Computed values

Formula, Space group, Method, Result
FrInTe, Cmcm, r²SCAN+rVV10, average QTAIM charge of Fr 0.73 e; average QTAIM charge of In 0.32 e; average QTAIM charge of Te -1.05 e
scandium monoxide (ScO), R-3m, r2SCAN, average QTAIM charge of Sc 1.45 e; average QTAIM charge of O -1.45 e